a bilayer with Mo0.25W0.75Se2 on top of PtTeS was studied in r2SCAN+rVV10 (remark: unreliable, as it has next to no gap), where its interlayer adhesion energy equals 16.5 meV/Å², its interlayer distance d equals 3.35 Å and its interfacial dipole equals -0.248 eV. a bilayer with HfSeS on top of BiOBr was studied in r2SCAN+rVV10, where its interlayer adhesion energy equals 12.0 meV/Å², its interlayer distance d equals 3.40 Å and its interfacial dipole equals 0.0455 eV. Within r2SCAN+rVV10, a bilayer with SnS2 on top of GaS is found to have an interlayer adhesion energy of 12.4 meV/Å², an interlayer distance d of 3.49 Å and an interfacial dipole of 0.0154 eV. Within r2SCAN+rVV10, a bilayer with YOI on top of BiITe is found to have an interlayer adhesion energy of 10.6 meV/Å², an interlayer distance d of 3.82 Å and an interfacial dipole of -0.0792 eV.